Calculations on an added Se atom (bonded to 2 Si at 2.29 to 2.30 Å and 1 Al at 2.38 Å; 1.4 Å into the amorphous Si3N4 from the interface at the metal face (0001) of Al0.25Ga0.75N) at an N dangling bond (backed by two Si and one Al) with Se in place of the N (charge +2; 1.4 Å into the amorphous Si3N4 from the interface at the metal face (0001) of Al0.25Ga0.75N) in a stack of Si3N4 on the polar planes of Al0.25Ga0.75N with HSE06 (remark: one small model of the interface; includes a wider rearrangement of the stack; its carriers may lie in a trap of the stack's own; a bond of the stack has broken) yield a Se IAO charge (ground state) of -0.20 e.